Calculated properties

* CuNb13O33 (C2/m), interstitial H, in the growth that favours it most: r2SCAN with HSE06 band edges (remark: By its imaginary polar vibration the perfect crystal would distort at 0 K, and these numbers are for the undistorted form) defect formation energy with E_F halfway between the VBM and CBM -0.07 eV
* As2OSr4 (I4/mmm), iron substituting for strontium (Fe_Sr), site 4c at 0 0.5 0, in the growth that favours it most: r2SCAN+rVV10 with HSE06 band edges defect formation energy with E_F halfway between the VBM and CBM 1.51 eV
* Al4O8Si (C2/m), interstitial hydrogen (H_i), in the growth that favours it most: r2SCAN with HSE06 band edges defect formation energy with E_F halfway between the VBM and CBM 1.60 eV
* octalithium plumbate (Li8PbO6) (R-3), chromium substituting for lithium (Cr_Li), site 18f at 0.02 0.37 0.88, in the growth that favours it most: r2SCAN with HSE06 band edges (remark: further charges may be stable) defect formation energy with E_F halfway between the VBM and CBM 2.90 eV
* orthorhombic scandium tungstate, magnesium substituting for scandium (Mg_Sc), in the growth that favours it most: r2SCAN with HSE06 band edges defect formation energy with E_F halfway between the VBM and CBM 0.86 eV
* CaY2O4 (Cmcm), F on O's site, site 4c at 0 0.47 0.25, in the growth that favours it most: r2SCAN with HSE06 band edges (remark: further charges may be stable) defect formation energy with E_F halfway between the VBM and CBM -1.87 eV
* AsGeSe (C2/m), vacancy on the germanium sublattice (V_Ge), in the growth that favours it most: r2SCAN+rVV10 with HSE06 band edges defect formation energy with E_F halfway between the VBM and CBM 1.73 eV
* BaGaHSn (P3m1), boron substituting for tin (B_Sn), in equilibrium with the phases into which the crystal would decompose: r2SCAN with HSE06 band edges defect formation energy with E_F halfway between the VBM and CBM 2.42 eV
* MgNa2O12Si5 pyroxene, phosphorus substituting for silicon (P_Si), site 4g at 0.2 0.34 0.46, in the growth that favours it most: r2SCAN with HSE06 band edges defect formation energy with E_F halfway between the VBM and CBM 0.78 eV
* IrPS (P213), selenium substituting for sulfur (Se_S), in the growth that favours it most: r2SCAN with HSE06 band edges defect formation energy with E_F halfway between the VBM and CBM 0.23 eV
* Ba2TiS4 (Pnma), La on Ba's site, site 4c at 0.02 0.25 0.17, in the growth that favours it most: r2SCAN+rVV10 with HSE06 band edges (remark: further charges may be stable) defect formation energy with E_F halfway between the VBM and CBM -0.05 eV
* cadmium(II) selenide (CdSe) (P63mc), vacancy on the selenium sublattice (V_Se), site 2b at 1/3 2/3 0.44, in the growth that favours it most: r2SCAN+rVV10 with HSE06 band edges (remark: further charges may be stable) defect formation energy with E_F halfway between the VBM and CBM 1.19 eV
* BaMg2Sb2 (P-3m1), vacancy on the antimony sublattice (V_Sb), in the growth that favours it most: r2SCAN+rVV10 with HSE06 band edges (remark: further charges may be stable) defect formation energy with E_F halfway between the VBM and CBM 1.44 eV
* Ca6K2O15Si4 (P2/c), barium substituting for potassium (Ba_K), in the growth that favours it most: r2SCAN with HSE06 band edges defect formation energy with E_F halfway between the VBM and CBM -0.31 eV
* strontium orthogermanate (Sr2GeO4) (P21/c), fluorine substituting for oxygen (F_O), site 4e at 0.14 0.17 0.14, in the growth that favours it most: r2SCAN with HSE06 band edges defect formation energy with E_F halfway between the VBM and CBM 0.54 eV
* ZrSiO4 (I41/amd), Al on Si's site, in the growth that favours it most: r2SCAN with HSE06 band edges (remark: further charges may be stable) defect formation energy with E_F halfway between the VBM and CBM 0.07 eV
* cadmium(II) telluride (CdTe) (P6422), lithium substituting for cadmium (Li_Cd), in the growth that favours it most: r2SCAN+rVV10 with HSE06 band edges defect formation energy with E_F halfway between the VBM and CBM 0.26 eV
* rutile GeO2 (P42/mnm), Ga on Ge's site, in the growth that favours it most: r2SCAN with HSE06 band edges (remark: further charges may be stable) defect formation energy with E_F halfway between the VBM and CBM 0.70 eV
* BO3PSr3 (P63/mmc), sulfur substituting for phosphorus (S_P), in the growth that favours it most: r2SCAN with HSE06 band edges (remark: further charges may be stable) defect formation energy with E_F halfway between the VBM and CBM 0.31 eV
* 8H-zinc(II) sulfide, nitrogen substituting for sulfur (N_S), site 2b at 1/3 2/3 0.22, in the growth that favours it most: r2SCAN with HSE06 band edges defect formation energy with E_F halfway between the VBM and CBM 1.49 eV
* SbScSe3 (P21/m), selenium-on-antimony antisite (Se_Sb), in the growth that favours it most: r2SCAN+rVV10 with HSE06 band edges defect formation energy with E_F halfway between the VBM and CBM -0.31 eV
* cinnabar-type mercury(II) selenide (P3221), vacancy on the mercury sublattice (V_Hg), in the growth that favours it most: r2SCAN+rVV10 with HSE06 band edges defect formation energy with E_F halfway between the VBM and CBM 1.10 eV
* Cl2Hg3Se2 (I213), interstitial hydrogen (H_i), in the growth that favours it most: r2SCAN+rVV10 with HSE06 band edges defect formation energy with E_F halfway between the VBM and CBM 0.91 eV
* Al14Mg3O24 (Cm), lithium substituting for magnesium (Li_Mg), site 2a at 0 0 0, in the growth that favours it most: r2SCAN with HSE06 band edges (remark: further charges may be stable) defect formation energy with E_F halfway between the VBM and CBM -0.29 eV